First-principles data

HSE06 gives the (0 1 0) facet of monoclinic potassium gold cadmium sulfide (KAuCdS2) (P2/c) (film thickness 21.4 Å) a specific surface energy of 0.45 J m⁻². PBEsol gives the (001) surface of V11Pt (Immm) (6.2 Å film) a specific surface energy of 3.20 J m⁻². sX-LDA predicts that the (11-20) facet of rhombohedral Ba-Zn-Al compound BaZn2Al (R3m) (film thickness 8.7 Å) (remark: doubtful: it includes the strain energy of another functional's geometry) has a specific surface energy of 0.66 J m⁻². PET-OMat-S (machine-learned potential) predicts that the (1 1 0) facet of cubic magnesium rhodium antimonide (MgRhSb) (F-43m) (film thickness 8.7 Å) has a specific surface energy of 0.88 J m⁻². SevenNet-l3i5 (machine-learned potential) gives the (1 0 0) facet of orthorhombic MgLaNO (Pca21) (film thickness 5.7 Å) a specific surface energy of 0.69 J m⁻². PBEsol gives the (1 0 0) facet of monoclinic Ag-Cu compound AgCu9 (C2/m) (film thickness 4.0 Å) a specific surface energy of 1.94 J m⁻². HSE06 gives the (1 1 0) facet of tetragonal iron aluminum silicide (Fe5AlSi4) (P4/mmm) (film thickness 7.8 Å) (remark: doubtful: it includes the strain energy of another functional's geometry) a specific surface energy of 2.57 J m⁻². MACE-MPA-0 (machine-learned potential) gives the (11-20) facet of hexagonal Ba-Au-Sn compound BaAuSn (P63/mmc) (film thickness 4.7 Å) a specific surface energy of 0.54 J m⁻². LDA predicts that the (110) surface of Pb3Sn2Se2Te3 (C2/m) (8.3 Å film) (remark: doubtful: it includes the strain energy of another functional's geometry) has a specific surface energy of 0.51 J m⁻². r2SCAN predicts that the (10-10) surface of BaRhPt2Ga4 (R-3m) (6.1 Å film) has a specific surface energy of 1.16 J m⁻². PET-OMat-S (machine-learned potential) gives the (0 1 0) facet of monoclinic Zr-Co-Ga compound Zr2CoGa (P21/m) (film thickness 11.3 Å) a specific surface energy of 1.68 J m⁻². HSE06 predicts that the (1 0 0) facet of orthorhombic Nb-Pt compound NbPt2 (Immm) (film thickness 5.6 Å) (remark: doubtful: it includes the strain energy of another functional's geometry) has a specific surface energy of 2.46 J m⁻². PET-OMAD-S (machine-learned potential) predicts that the (1 0 0) facet of tetragonal Ta-Mo compound Ta3Mo (I4/mmm) (film thickness 9.2 Å) has a specific surface energy of 2.66 J m⁻². HSE06 gives the (1 1 0) facet of half-Heusler TaCoSn (film thickness 4.2 Å) (remark: doubtful: it includes the strain energy of another functional's geometry) a specific surface energy of 2.22 J m⁻². LDA predicts that the (001) surface of CeSbTe (P4/nmm) (9.0 Å film) (remark: doubtful: it includes the strain energy of another functional's geometry) has a specific surface energy of 0.49 J m⁻². MACE-MPA-0 (machine-learned potential) predicts that the (0 1 0) facet of orthorhombic Au-Zn-Ga compound Au7Zn2Ga2 (Imm2) (film thickness 12.4 Å) has a specific surface energy of 0.48 J m⁻². PET-MAD-S 1.6 (machine-learned potential) predicts that the (1 0 0) facet of tetragonal Li2InSbSe4 (I-4m2) (film thickness 13.9 Å) has a specific surface energy of 0.25 J m⁻². r2SCAN predicts that the (1 0 0) facet of tetragonal Cs2CuAuCl2Br4 (I4/mmm) (film thickness 14.9 Å) has a specific surface energy of 0.15 J m⁻². PET-OMAD-S (machine-learned potential) predicts that the (11-20) facet of rhombohedral Hf-Pd-Al compound HfPd4Al3 (R-3m) (film thickness 6.6 Å) has a specific surface energy of 1.35 J m⁻². PBEsol predicts that the (1 0 0) facet of tetragonal Ba-Y-Bi compound BaYBi (I4/mmm) (film thickness 9.8 Å) has a specific surface energy of 0.70 J m⁻². PBEsol predicts that the (1 1 0) facet of tetragonal Ir-Pt compound IrPt8 (I4/mmm) (film thickness 5.9 Å) has a specific surface energy of 2.17 J m⁻². r2SCAN gives the (100) surface of Y4ZnGa3 (Imm2) (4.0 Å film) a specific surface energy of 1.26 J m⁻². PET-OMAD-S (machine-learned potential) predicts that the (0 0 1) facet of triclinic Sc2GeTe4 (P-1) (film thickness 6.4 Å) has a specific surface energy of 0.49 J m⁻². r²SCAN+SOC gives the (1 0 0) facet of tetragonal Zr-Ti-Sn compound ZrTiSn (P4/nmm) (film thickness 9.9 Å) a specific surface energy of 1.94 J m⁻².